First-principles data

[LAK] V2SiMoC4 (space group P3m1): density of states within about 0.2 eV of the Fermi level = 0.473 states/eV per atom